{"compound": "Al₂Co₃Zn", "space_group": "#123", "system": "in the MgCo₃Al₂ lattice", "method": "r²SCAN", "intrinsic resistivity at 300 K [micro-ohm cm]": 5}
{"compound": "Al₇AuCa₂", "space_group": "#99", "method": "r²SCAN", "intrinsic resistivity at 300 K [micro-ohm cm]": 15}
{"compound": "PtSbSe", "space_group": "#31", "method": "PBEsol", "intrinsic resistivity at 300 K [micro-ohm cm]": 32}
{"compound": "Hf3Zn2Ga", "space_group": "P4/mmm", "method": "PBEsol", "intrinsic resistivity at 300 K [micro-ohm cm]": 32}
{"compound": "gamma-AlTi", "method": "PBEsol", "intrinsic resistivity at 300 K [micro-ohm cm]": 19, "measured": "AlTi (phase not stated): resistivity = 48.5 μΩ cm (fused sample)"}
{"compound": "T′-CuLa₂O₄", "space_group": "#139", "system": "+1% isotropic strain within the (001) plane", "method": "r²SCAN", "intrinsic resistivity at 300 K [micro-ohm cm]": 39}
{"compound": "IrGa2", "space_group": "Immm", "method": "PBEsol", "intrinsic resistivity at 300 K [micro-ohm cm]": 28}
{"compound": "CuInNiPd", "space_group": "#119", "method": "PBEsol", "intrinsic resistivity at 300 K [micro-ohm cm]": 4}
{"compound": "ZrTa", "space_group": "P4/nmm", "method": "PBEsol", "intrinsic resistivity at 300 K [micro-ohm cm]": 37}
{"compound": "AlCu₃", "space_group": "#25", "method": "r²SCAN", "intrinsic resistivity at 300 K [micro-ohm cm]": 5}
{"compound": "MoSiW₂", "space_group": "#40", "system": "in the V₂MoSi lattice", "method": "r²SCAN", "intrinsic resistivity at 300 K [micro-ohm cm]": 9}
{"compound": "Al₃Hf₂Ni", "space_group": "#166", "method": "r²SCAN", "intrinsic resistivity at 300 K [micro-ohm cm]": 28}
{"compound": "HfN₂Sc₂", "space_group": "#71", "method": "PBEsol", "intrinsic resistivity at 300 K [micro-ohm cm]": 23}
{"compound": "VW₄Zr", "space_group": "#216", "system": "in the ZrNbW₄ lattice", "method": "r²SCAN", "intrinsic resistivity at 300 K [micro-ohm cm]": 21}
{"compound": "AgAl₆", "space_group": "#12", "system": "in the CuAl₆ lattice", "method": "r²SCAN", "intrinsic resistivity at 300 K [micro-ohm cm]": 5}
{"compound": "As₂PdTi₆", "space_group": "#189", "method": "PBEsol", "intrinsic resistivity at 300 K [micro-ohm cm]": 56}
{"compound": "GeMoP₃Ta₃", "space_group": "#38", "method": "PBEsol", "intrinsic resistivity at 300 K [micro-ohm cm]": 32}
{"compound": "Mo2N", "space_group": "P-31m", "method": "PBEsol", "intrinsic resistivity at 300 K [micro-ohm cm]": 47}
{"compound": "YNi2Ge", "space_group": "R-3m", "method": "PBEsol", "intrinsic resistivity at 300 K [micro-ohm cm]": 15}
{"compound": "AlLa₃Mg₃Zn₂", "space_group": "#189", "method": "PBEsol", "intrinsic resistivity at 300 K [micro-ohm cm]": 128}
{"compound": "CuHfPSi", "space_group": "#129", "method": "PBEsol", "intrinsic resistivity at 300 K [micro-ohm cm]": 15}
{"compound": "MoNb", "space_group": "#12", "method": "r²SCAN", "intrinsic resistivity at 300 K [micro-ohm cm]": 7}
{"compound": "BaCu₂Ge₂La", "space_group": "#99", "method": "PBEsol", "intrinsic resistivity at 300 K [micro-ohm cm]": 53}
{"compound": "CoGe₂NiSi₂", "space_group": "#166", "method": "PBEsol", "intrinsic resistivity at 300 K [micro-ohm cm]": 10}
{"compound": "C₆Si₄TaTi", "space_group": "#156", "system": "+2.4% isotropic strain within the (10-10) plane", "method": "r²SCAN", "remark": "doubtful", "intrinsic resistivity at 300 K [micro-ohm cm]": 183}
{"compound": "Nb₂Pt", "space_group": "#140", "method": "PBEsol", "intrinsic resistivity at 300 K [micro-ohm cm]": 59}
{"compound": "In₂Ru", "space_group": "#123", "method": "r²SCAN", "intrinsic resistivity at 300 K [micro-ohm cm]": 7}
{"compound": "HfRuRh2B", "space_group": "P4/mmm", "method": "r²SCAN", "intrinsic resistivity at 300 K [micro-ohm cm]": 38}
{"compound": "HfNiC", "space_group": "P-62m", "method": "r²SCAN", "remark": "doubtful", "intrinsic resistivity at 300 K [micro-ohm cm]": 72}
{"compound": "Ca₂Pd₃Si", "space_group": "#166", "method": "PBEsol", "intrinsic resistivity at 300 K [micro-ohm cm]": 12}
{"compound": "WMo5", "space_group": "P-3m1", "method": "r²SCAN", "intrinsic resistivity at 300 K [micro-ohm cm]": 6}
{"compound": "D022 Ni₃V", "space_group": "#139", "method": "r²SCAN", "intrinsic resistivity at 300 K [micro-ohm cm]": 14}